Simulation summary

AuCu3-type YPt3 | r2SCAN meta-GGA | ⟨σ_abs⟩/V over the 700–1350 nm band for a small sphere in H₂O 5.5 μm² per μm³ | ⟨σ_abs⟩/V over the 400–700 nm band for a small sphere in H₂O 8.3 μm² per μm³
Lu2Cd3Sn3 in R-3m | r²SCAN+rVV10 | ⟨σ_abs⟩/V over the 700–1350 nm band for a small sphere in H₂O 3.0 μm² per μm³ | ⟨σ_abs⟩/V over the 400–700 nm band for a small sphere in H₂O 13.6 μm² per μm³
YRu2Si2 in I4/mmm | r2SCAN meta-GGA | ⟨σ_abs⟩/V over the 700–1350 nm band for a small sphere in H₂O 8.4 μm² per μm³ | ⟨σ_abs⟩/V over the 400–700 nm band for a small sphere in H₂O 18.0 μm² per μm³
YPd2Ga3 in P6/mmm, wavelength: 633, thickness: 10 | r2SCAN meta-GGA | ⟨σ_abs⟩/V over the 700–1350 nm band for a small sphere in H₂O 8.2 μm² per μm³ | mean imaginary relative permittivity ε″ due to interband transitions in the 800–2500 nm range 27.1
BaNiGe in Pnma | r2SCAN meta-GGA | ⟨σ_abs⟩/V over the 700–1350 nm band for a small sphere in H₂O 8.0 μm² per μm³ | ⟨σ_abs⟩/V over the 400–700 nm band for a small sphere in H₂O 23.3 μm² per μm³
Mg2NiPd in Fm-3m, wavelength: 633, thickness: 10 | DFT (PBEsol) | ⟨σ_abs⟩/V over the 700–1350 nm band for a small sphere in H₂O 5.3 μm² per μm³ | mean imaginary relative permittivity ε″ due to interband transitions in the 800–2500 nm range 15.9
PtTlBi in F-43m, wavelength: 633, thickness: 10 | DFT (PBEsol) | ⟨σ_abs⟩/V over the 700–1350 nm band for a small sphere in H₂O 3.3 μm² per μm³ | mean imaginary relative permittivity ε″ due to interband transitions in the 800–2500 nm range 38.0
Sr6PdCd2 in P-62m, wavelength: 633, thickness: 10 | DFT (PBEsol) | ⟨σ_abs⟩/V over the 700–1350 nm band for a small sphere in H₂O 6.5 μm² per μm³ | mean imaginary relative permittivity ε″ due to interband transitions in the 800–2500 nm range 34.5
MgCuAl in Pnma, wavelength: 633, thickness: 10 | r2SCAN meta-GGA | ⟨σ_abs⟩/V over the 700–1350 nm band for a small sphere in H₂O 2.7 μm² per μm³ | mean imaginary relative permittivity ε″ due to interband transitions in the 800–2500 nm range 57.3
YNiAl2 in Cmcm | r2SCAN meta-GGA | ⟨σ_abs⟩/V over the 700–1350 nm band for a small sphere in H₂O 4.9 μm² per μm³ | ⟨σ_abs⟩/V over the 400–700 nm band for a small sphere in H₂O 18.1 μm² per μm³
TiGaAl in I41/amd | r2SCAN meta-GGA | ⟨σ_abs⟩/V over the 700–1350 nm band for a small sphere in H₂O 4.8 μm² per μm³ | ⟨σ_abs⟩/V over the 400–700 nm band for a small sphere in H₂O 13.3 μm² per μm³
BaSrNb2O6 in P4/mmm | r2SCAN meta-GGA | ⟨σ_abs⟩/V over the 700–1350 nm band for a small sphere in H₂O 52.9 μm² per μm³ | ⟨σ_abs⟩/V over the 400–700 nm band for a small sphere in H₂O 11.0 μm² per μm³
Mo2In7C in P-3m1 | r2SCAN meta-GGA | ⟨σ_abs⟩/V over the 700–1350 nm band for a small sphere in H₂O 1.5 μm² per μm³ | ⟨σ_abs⟩/V over the 400–700 nm band for a small sphere in H₂O 7.3 μm² per μm³
Nb6MoPd in R-3m | r²SCAN+rVV10 | ⟨σ_abs⟩/V over the 700–1350 nm band for a small sphere in H₂O 2.7 μm² per μm³ | ⟨σ_abs⟩/V over the 400–700 nm band for a small sphere in H₂O 11.7 μm² per μm³
BaPt2Cd2 in I4/mmm | r2SCAN meta-GGA | ⟨σ_abs⟩/V over the 700–1350 nm band for a small sphere in H₂O 8.6 μm² per μm³ | ⟨σ_abs⟩/V over the 400–700 nm band for a small sphere in H₂O 16.8 μm² per μm³
CaIn7Ga in Fmm2 | r2SCAN meta-GGA | ⟨σ_abs⟩/V over the 700–1350 nm band for a small sphere in H₂O 1.4 μm² per μm³ | ⟨σ_abs⟩/V over the 400–700 nm band for a small sphere in H₂O 6.7 μm² per μm³